Simulation summary

Within PBEsol on HSE06 geometries, a silicon interstitial (Si_i) in 3C-carborundum (3C polytype, charge +3, spin 1/2, about C3v symmetry, nucleus: C with 4 Si at 1.87 to 1.89 Å, 6.45 Å from the atom with the most spin, mean of 6 alike) (remark: the cell is far too small for this state) is found to have an isotropic ¹³C hyperfine coupling a of 16.6 MHz, an axial ¹³C hyperfine coupling b (A∥ = a + 2b) of -0.01 MHz and a net spin on the atom (in its Voronoi cell) of 0.003 electrons.